Computed values

compound  symmetry  case  method  remark  substitutional energy [eV]
Zr3PtPd2Zn3  P31m  Ag substituting for Pd, 1 in 6  PET-MAD-S 1.6 (machine-learned potential)  -  1.58
Al₃Ga₂BAs₆  Cm  aluminum-site cadmium (Cd_Al) (site 3 of 3), 1 of 18 replaced  DFT-HSE06  doubtful: it includes the strain energy of another functional's geometry  1.72
trigonal Na3InCl6  P-31c  Te substituting for Cl, 1 in 24  DFT-HSE06  -  3.01
Pt₂BaP₃  P2₁/c  platinum-site iridium (Ir_Pt) (site 1 of 3), 1 of 8 replaced  PET-OMat-S (machine-learned potential)  -  0.48